| crystal | space group | theory | formation energy [eV/atom] |
|---|---|---|---|
| tetragonal Al₃GaN₆Sc₂ | P4mm, #99 | SevenNet-0 (machine-learned potential) | -1.2 |